{"formula": "tantalum hafnium aluminum niobium oxide glass (Hf/(Ta+Hf+Al+Nb) = 0.26, Al/(Ta+Hf+Al+Nb) = 0.15, Nb/(Ta+Hf+Al+Nb) = 0.11)", "xc": "r²SCAN with HSE06's shift", "remark": "a learned potential made the glass", "theoretical Tauc-plot optical bandgap [eV]": 4.61, "index of refraction (n) for 633 nm light": 2.037}
{"formula": "amorphous As45Sb20Ge5Te30", "xc": "r²SCAN with HSE06's shift", "remark": "a learned potential made the glass; this method failed a lab check: Tauc gap, between like materials", "theoretical Tauc-plot optical bandgap [eV]": 0.619}
{"formula": "amorphous Si64B28Mg8 oxynitride with 26% N", "xc": "r²SCAN with HSE06's shift", "remark": "a learned potential made the glass", "theoretical Tauc-plot optical bandgap [eV]": 5.75, "index of refraction (n) for 633 nm light": 1.626}
{"formula": "Te-Ge-Se glass (31 at.% Ge and 20 at.% Se, balance Te)", "xc": "r²SCAN with HSE06's shift", "remark": "a learned potential made the glass; this method failed a lab check: Tauc gap, between like materials", "theoretical Tauc-plot optical bandgap [eV]": 0.742}